[r²SCAN+rVV10] hydroxylated monoclinic HfO2 (-111) facet with 2.3 terminal OH and 2.3 μ-OH groups per nm², surface Hf atom (bonded to 6 O, and to Cl of the adsorbate; 1.6 Å below the adsorbate-free surface's top heavy atom; one of 2 alike) beside intact adsorbed AlCl3, areal coverage of 0.76 per square nanometer: shortest Hf–O bond length = 2.02 Å, maximum Hf–O bond length = 2.27 Å, interatomic distance of the Hf-Cl bond (substrate to adsorbate) = 2.62 Å